First-principles data

Within DFT-r2SCAN, Zn6STe5 (space group C2/m) (remark: doubtful: it includes the strain energy of another functional's geometry) is found to have a formation enthalpy of -0.27 eV per atom.
Within PET-OMat-S (machine-learned potential), NbAu2 (space group Fd-3m) is found to have a formation enthalpy of 0.29 eV per atom.
Within DFT-PBEsol, ZnHg₃STe₃ (space group R3m) is found to have a formation enthalpy of -0.17 eV per atom.
ScNi₃Si₂ (space group P6/mmm) was studied in DFT-PBEsol, where its formation enthalpy equals -0.76 eV per atom.
Within PET-OMat-S (machine-learned potential), CsRbOsCl₄Br₂ (space group I-4m2) is found to have a formation enthalpy of -1.28 eV per atom.
Ba₂Sr₂PbGeS₈ (space group Pm) was studied in DFT-HSE06, where its formation enthalpy equals -1.45 eV per atom.
Ti2TaMoRh2 (space group P4mm) was studied in RPA@r2SCAN (remark: doubtful: it includes the strain energy of another functional's geometry), where its formation enthalpy equals -0.34 eV per atom.
Ba₃SeO₆ (space group R-3) was studied in SevenNet-l3i5 (machine-learned potential), where its formation enthalpy equals -2.00 eV per atom.
CoPd₇B₄ (space group Amm2) was studied in DFT-r2SCAN (remark: doubtful: it includes the strain energy of another functional's geometry), where its formation enthalpy equals -0.06 eV per atom.
TaIr₃Al₂ (space group P4/mmm) was studied in DFT-HSE06 (remark: doubtful: it includes the strain energy of another functional's geometry), where its formation enthalpy equals -1.09 eV per atom.
Hg₂Be₃Se₅ (space group R3m) was studied in DFT-r2SCAN, where its formation enthalpy equals -0.53 eV per atom.
TiPt2Si6 (space group P-3m1) was studied in PET-OMat-S (machine-learned potential), where its formation enthalpy equals -0.36 eV per atom.